| Formula | Space group | System | Theory | Remark | Result | experiment |
|---|---|---|---|---|---|---|
| AuBaGa2 | R-3m, no. 166 | (11-20)-oriented surface, film thickness 6.6 Å | DFT (r2SCAN) | - | E_surf 0.6 J/m^2 | - |
| AsBiMnO5 | P-1, no. 2 | - | r2SCAN+rVV10 | - | highest spin magnetic moment among all atomic sites 4.340 Bohr magnetons | - |
| AgBaPdSr | F-43m, no. 216 | - | DFT (PBEsol) | - | C44 14.31 GPa; VRH Poisson's ratio 0.320; longitudinal sound velocity v_l (polycrystalline) 2.954 km/s; isotropic aggregate V_S 1.521 km/s; Debye temperature Θ_D from the average sound velocity 167.1 K | - |
| HgPb2S3 | C2/m, no. 12 | (010)-oriented surface, film thickness 14.8 Å | HISS+SOC | - | IP 5.7 eV | - |
| Ca2Ni4AlSi3 | C222 | Ge substituting for Si (4-fold site), 1 in 9 | OFR2 | - | mean density of states in a window of roughly ±0.4 eV centred on E_F 0.621 states/eV per atom | - |
| Mo6Nb2W | C2/m, no. 12 | (100)-oriented surface, film thickness 12.1 Å | PBEsol+DMFT | - | largest long-lived d-shell local moment in the paramagnetic state 0.142 Bohr magnetons; max. d-shell μ_inst 1.812 Bohr magnetons; ratio of the quasiparticle effective mass to the band mass 1.106 | - |
| YCoIn5 | P4/mmm | neutral In-on-Y antisite, 28-atom cell, from the pure elements | PET-OMat-S (machine-learned potential) | - | defect formation enthalpy ΔH_f 2.7 eV | - |
| Au2NiZn | P4mm, no. 99 | (110)-oriented surface, film thickness 4.0 Å | hybrid DFT (HSE06) | doubtful: it includes the strain energy of another functional's geometry | E_surf 1.1 J/m^2 | - |
| Al9Nb2Ta | C2/m, no. 12 | (100)-oriented surface, film thickness 4.3 Å | DFT (r2SCAN) | - | work function 4.2 eV | - |
| FeGaMn2 | - | (110) surface slab, thickness of about 8 Å, with substitution of the outermost Ga by Al | hybrid DFT (HSE06) | - | theoretical energy band gap 0.0 eV | - |
| Mn4V3W | Pmmm, no. 47 | point defect Ni_Mn (next to 6 Mn, 6 V and 2 W), substituted fraction x = 1/16 | DFT (PBEsol) | - | mean density of states in a window of roughly ±0.4 eV centred on E_F 0.756 states/eV per atom | - |
| CrMo2N4W | P3m1, no. 156 | point defect Ti_Cr (site 2 of 2), with 25% titanium | DFT (PBEsol) | - | mean density of states in a window of roughly ±0.4 eV centred on E_F 0.472 states/eV per atom | - |
| AlGa2 | P4/mmm, no. 123 | (001)-oriented surface, film thickness 12.2 Å | LDA (VWN) | doubtful: it includes the strain energy of another functional's geometry | E_surf 0.7 J/m^2 | - |
| Fe3Ta2V | R-3m, no. 166 | point defect Zr_V, substituted fraction x = 1/4 | DFT (PBEsol) | - | substitution energy E_sub 1.5 eV | - |
| NiO3Pt | R-3, no. 148 | (11-20)-oriented surface, film thickness 7.7 Å | AM05 | not the ground state | theoretical energy band gap 0.0 eV | - |
| Br4FeTl | Pnna, no. 52 | (001)-oriented surface, film thickness 15.2 Å | HISS | not the ground state | theoretical energy band gap 3.4 eV | - |
| Zr2VN2 | C2/m | (110) surface, 16.4 Å film | BEEF-vdW | doubtful: it includes the strain energy of another functional's geometry | E_surf 2.6 J/m^2 | - |
| Cs2Ga2OP2 | C2/m, no. 12 | - | OFR2 | - | volume per atom 24 A^3/atom | - |
| Pt3S5Se | Cm, no. 8 | - | N12-SX | doubtful | m_e* 0.35 m_0 | - |
| TaSn4S7Se3 | P3m1 | neutral Se vacancy (site 2 of 3), 45-atom cell, from the pure elements | rVV10 | - | defect formation enthalpy ΔH_f 0.9 eV | - |
| indium monotelluride (InTe) | Fm-3m, no. 225 | point defect As_In, with 3.7% arsenic | DFT (r2SCAN) | doubtful | mean density of states in a window of roughly ±0.4 eV centred on E_F 0.455 states/eV per atom | - |
| MgIrNiGa | F-43m | - | MACE-MPA-0 (machine-learned potential) | - | formation enthalpy -0.4 eV per atom | - |
| Ba2IrLuO6 | Fm-3m, no. 225 | neutral point defect v_Ba, supercell size: 30 atoms | r2SCAN+rVV10 | - | mean density of states in a window of roughly ±0.4 eV centred on E_F 0.203 states/eV per atom; spin polarization near E_F -76.83 %; total spin moment m_s of the cell 8 Bohr magnetons; highest spin magnetic moment among all atomic sites 1.194 Bohr magnetons | - |
| NiRh4 | I4/m, no. 87 | neutral point defect Ni_Rh, supercell of 30 atoms, under rhodium-rich conditions | DFT (PBEsol) | - | defect formation enthalpy ΔH_f 0.0 eV | - |
| Al3Co2Cu | P4/mmm, no. 123 | (101)-oriented surface, film thickness 13.4 Å | DFT (LDA) | doubtful: it includes the strain energy of another functional's geometry | E_surf 2.8 J/m^2 | - |
| bridgmanite (magnesium metasilicate) | Pnma, no. 62 | point defect Co_Mg, substituted fraction x = 1/8 | PBEsol+U | - | theoretical largest energy gap near the Fermi level 3.327 eV; theoretical electronic gap between occupied and empty levels 3.327 eV | undoped MgSiO3 (enstatite, Pbca): band gap 8.8 eV (300 K, normal-incidence specular reflectance) |
| C4SiTaTi2 | P3m1, no. 156 | (11-20)-oriented surface, film thickness 8.2 Å | AM05 | doubtful: it includes the strain energy of another functional's geometry | E_surf 2.0 J/m^2 | - |
| ZnMoO4 | P2/c | H substituting for O (2-fold site), 1 in 16 | DFT (PBEsol) | - | substitution energy E_sub 3.8 eV | - |
| Ba2AuInO4 | P4/mmm | Al substituting for In, 1 in 4 | DFT (r2SCAN) | - | length of lattice vector a 4.090 Å; length of lattice vector c 8.464 Å; average of the 6 shortest interatomic distances from the doping site 1.982 Å; change in average atomic volume -4.075 % | - |
| As3PSn2Zn2 | C2, no. 5 | point defect Ge_P, substituted fraction x = 1/4 | DFT (r2SCAN) | - | length of lattice vector a 13.13 Å; lattice parameter b 5.809 Å; length of lattice vector c 5.796 Å; average of the 4 shortest interatomic distances from the doping site 2.529 Å; change in average atomic volume 0.665 % | - |
| Ni9Sb2Ti | P4/mmm, no. 123 | neutral point defect v_Ni (site 2 of 4), supercell size: 48 atoms | DFT (r2SCAN) | - | mean density of states in a window of roughly ±0.4 eV centred on E_F 0.627 states/eV per atom | - |
| Ba3Sc2Bi4 | C2/m | - | PET-MAD-S 1.6 (machine-learned potential) | - | formation enthalpy -1.0 eV per atom | - |